Compound  Symmetry  System  Theory  Remark  Result
SnSi₄Ge₅  Cm  neutral Ge vacancy (next to 4 Si), 30-atom cell, from the pure elements  DFT (PBE)  doubtful: it includes the strain energy of another functional's geometry  E_form 1.37 eV
Mg₂Si₂AsP₃  C2  -  DFT (PBEsol)  -  bulk elastic modulus 72 GPa
ScAlN2  Pmn21  neutral N vacancy (next to 3 Al and 1 Sc), 32-atom cell  DFT (PBE)  -  net spin magnetization integrated over the cell 0.942 μ_B; highest spin magnetic moment among all atomic sites 0.099 μ_B
TiTa₂Al₉  C2/m  -  PET-OMAD-S (machine-learned potential)  -  formation energy -0.35 eV per atom
(010)-oriented Fe₃Pd surface  Cmmm  8.4 Å film  WC  -  near-Fermi-level density of states (DOS, window half-width ≈ 0.2 eV) 0.788 states/eV per atom; spin polarization around the Fermi energy -57.39 %; highest spin magnetic moment among all atomic sites 2.957 μ_B
(100)-oriented HfWO₄ surface  P2₁  9.8 Å film  PW91  -  E_vac − E_CBM 4.47 eV
(100)-oriented SrAl₄ surface  I4/mmm  4.5 Å film  RPBE  doubtful: it includes the strain energy of another functional's geometry  surface energy γ 0.76 J/m2
Cu₄InGa₃O₈  C2/m  neutral Ga vacancy (site 1 of 2), 32-atom cell  DFT-LDA  -  mean radial displacement of the defect's first coordination shell (positive outward) 0.163 angstrom; displacement d_max of the most displaced host atom 0.222 angstrom
cobalt  -  (0001) film, about 14 Å thick  DFT (PBE)  -  unit-cell parameter a 2.493 angstrom; average nearest-neighbour interatomic distance 2.444 angstrom; thickness d from the bottommost to the topmost atom 12.00 angstrom
Ge₂Bi₂Te₅  Cm  -  DFT (PBEsol)  doubtful: the k-points may have missed a band edge, or a crossing of bands  computed E_gap 0.29 eV
rock-salt calcium selenide  Fm-3m  -  DFT-LDA  -  cell volume per atom 24.6 Å³/atom
Mo3Al8  C2/m  neutral Mo vacancy (12-fold site), 33-atom cell, Al-rich  DFT (r2SCAN)  -  E_form 0.95 eV
Hg₂ZnCdTe₄  I-42m  -  DFT (PBE)  -  formation energy -0.33 eV per atom
(100)-oriented SnSiO₄ surface  I-4  5.3 Å film  DFT (PBEsol)  -  E_vac − E_CBM 5.24 eV
monoclinic GaAlO3  C2/m  (001) surface, 22.2 Å film  SevenNet-0 (machine-learned potential)  -  surface energy γ 1.08 J/m2
sodium chromium disulfide  R-3m  Cl atom occupying a S lattice site, under -3% of biaxial strain in the (0001) plane, 1 in 14  WC  doubtful: it includes the strain energy of another functional's geometry  ΔE_sub 0.39 eV